Simulation summary

Task: estimate the r2SCAN+rVV10 result for a Nb atom (bonded to 5 Cl, and to O of the surface) of intact adsorbed NbCl5 on (101) face of alpha-cristobalite SiO₂ carrying 4.9 hydroxyls per square nanometre as single silanols (coverage 0.61 per nm²).
Answer: distance from Nb to its nearest bonded Cl neighbour 2.26 angstrom, longest Nb-Cl bond distance 2.37 angstrom, distance from adsorbate Nb to the bonded surface O atom 2.31 angstrom and vertical distance above the highest heavy atom of the adsorbate-free surface 1.9 angstrom